crystal & theory & total energy change from the initial state [eV] \\
\hline
Si: the Si(001) surface with 1 As, 2 Cl and 2 H added, structure 2ea2e0 & PBEsol & -0.81 \\
HfO2: monoclinic HfO2 with 3 C, 1 F and 1 H added, and 3 O removed, in charge state +2, structure 40fcfc & PBEsol & 0.05 \\